CCSD(T)//PBE0-D3(BJ) run on gas-phase reaction [WOCl4]2 → 2 WOCl4 (remark: not checked against measurements) finished: reaction enthalpy for dissociation at 298 K = 45.2 kJ mol⁻¹
DFT-r2SCAN run on amorphous In-Ga-Zn-O (In:Ga:Zn = 5:1:3), Ga atom (bonded to 4 O; 2.64 Å from the defect) at interstitial H (charge -1; as H on metal; nearest metals In at 1.8 Å, Ga at 2.0 Å, Ga at 2.6 Å, Zn at 2.8 Å and In at 3.4 Å) (remark: such values missed their lab check; a learned potential made the glass; usually not the lowest form at this charge) finished: NQCC C_Q for Ga-71 = -11.1 MHz, asymmetry ηQ of the quadrupole coupling tensor = 0.21
HISS run on oxygen vacancy near the a-HfO2/a-In3GaZn2O8 interface, 0.5 Å from interface 2 on the amorphous In3GaZn2O8 side (remark: one site in one model; a metastable level in HSE06; the glass itself may hold the carrier; the same calculation in HSE06 missed its lab check) finished: thermodynamic charge-state transition energy (+1/0) measured from the valence band top of amorphous In3GaZn2O8 = 2.97 eV
ωB97M(2)//PBE0-D3(BJ) run on gas-phase reaction Hf(MeCp)2Me(OMe) + HF → Hf(MeCp)2F(OMe) + CH4 (remark: not checked against measurements; the barrier from the reactants' complex may be much higher) finished: Δ‡H (one step, 298 K, from separated reactants) = 8.6 kJ mol⁻¹
r2SCAN on r2SCAN+rVV10 geometries run on Y substituting for Al at the 180° domain wall on (21-30) in wurtzite AlN, IDB*-type boundary kinked every 2½ cells, advancing by displacement of its kinks, defect in the 0 charge state, 123 Å² of wall per defect (remark: not checked against measurements) finished: trapping energy of the defect at the domain wall, positive if attractive = 0.072 eV, magnitude of ΔE between the domains on either side of the wall = 0.000 eV
optB88-vdW//rev-vdW-DF2 run on surface step Mo(CH2CHCH2)* + O* → Mo* + CH2CH(CH2)O* on the Mo(111) surface (remark: this method puts whole depositions too far uphill) finished: reaction energy with each species adsorbed separately = 1.48 eV
DFT-r2SCAN run on Σ7 (321)[-111] symmetric tilt grain boundary in diamond-cubic C (remark: not checked against measurements) finished: work of separation = 7.19 J/m^2
scalar-relativistic r2SCAN run on an isolated pair of neutral Li and I atoms, lowest electronic state found, relative to the separate atoms (remark: not checked against measurements) finished: energy relative to the separated atoms at R = 0.8 Å = 88.39 eV, energy relative to the separated atoms at R = 0.9 Å = 57.58 eV, energy relative to the separated atoms at R = 1 Å = 38.82 eV, energy relative to the separated atoms at R = 1.1 Å = 26.75 eV, energy relative to the separated atoms at R = 1.2 Å = 18.38 eV, energy relative to the separated atoms at R = 1.3 Å = 12.24 eV
DD-r2SCAN run on 4H-SiC, iron interstitial (Fe_i), most favourable atomic arrangement for each defect charge (remark: not checked against measurements) finished: (+2/+1) defect level above the top of the valence band = 0.99 eV, d(ET − EV)/dp, +2/+1 level = 26 meV/GPa, pressure coefficient of the (+2/+1) transition level relative to the conduction band, as depth below the CBM = -23 meV/GPa
r2SCAN+rVV10//rev-vdW-DF2 run on NH adsorbed on the Al/Sc-terminated Al3Sc(111) surface (remark: the same calculation in rev-vdW-DF2 missed its lab check) finished: formation energy relative to NH3(g) and H2(g) = -1.24 eV
DD-r2SCAN run on diamond cubic Si (Fd-3m), As on Si's site next to C on Si's site, net spin 0 μB at charge +1 and 1 μB at charge 0 (remark: the pair isn't bound at some charges; from an extrapolated curve; such barriers missed their lab check, and real ones can be far lower) finished: classical barrier for electron capture at charge state +1 (configuration-coordinate diagram) = 0.02 eV, Marcus barrier for conduction-band electron capture by the +1 charge state = 0.00 eV, Eb (Marcus), hole capture, q = 0 = 0.00 eV
HSE06 on r2SCAN+rVV10 geometries run on vacuum-separated ZrO2 (100) slab containing 6 cation planes and constructed from the non-centrosymmetric orthorhombic structure (space group Pca2_1), P ∥ c, 1 × (O → 2 Cl) per face, 26 Å² cell (remark: not checked against measurements; the k-mesh can miss a band edge) finished: electron affinity from the bulk CBM, averaged over both surfaces = 3.76 eV